Calculated properties

At the rev-vdW-DF2//r²SCAN+rVV10 level, the reaction H(g) → H(surface) on NiAl(110) slab, initially bare, with H surface coverage of 8.7 atoms per square nanometre (surface unit cell of 0.92 nm²) (remark: r2SCAN+rVV10 missed its lab check) shows a mean reaction energy (from zero up to this coverage) of -2.66 eV.
According to r2SCAN meta-GGA, an H atom (neighbours Ga at 1.68 Å (which has 4 O), In at 1.95 Å (4 O); nearest O at 2.31 and 2.46 Å) at an O vacancy holding one H (charge -1; as H on metal; the missing O was bonded to 2 In and 1 Ga; nearest metals In at 1.4 Å, In at 2.1 Å, Ga at 2.7 Å, Ga at 3.2 Å and Zn at 3.2 Å) in amorphous InGaZnO4 of low density (5.53 g/cm³) (remark: such values missed their lab check, which had only other elements; a learned potential made the glass; it may ionize in a larger cell; metals trap two of the electrons, and in HSE06 such forms are almost never as stable as charge +1) has a quadrupole coupling C_Q of ²H of 0.070 MHz and a field-gradient asymmetry η of 0.21.
At the rev-vdW-DF2 level, the reaction BN* → B* + N* on Si-terminated CoSi2(111) (remark: this method missed its lab check; the saddle has no imaginary mode on a rigid slab) shows an activation barrier from the adsorbed reactant of 1.89 eV.
At the r²SCAN on r²SCAN+rVV10 geometries level, the adsorbed product of the step O-AlMe(OiPr)* + H → O-Al(OiPr)* + CH4 (earlier: AlMe2(OiPr) monomer binds at O-H and loses Me as CH4) on α-cristobalite SiO2(101) slab with single (Q3) silanols at a coverage of 4.9 nm⁻² (surface coverage 0.61 nm⁻²) (remark: the product may have lower forms) shows a shift of the vacuum level by the adsorbate (relative to the adsorbate-free surface) of -0.18 eV.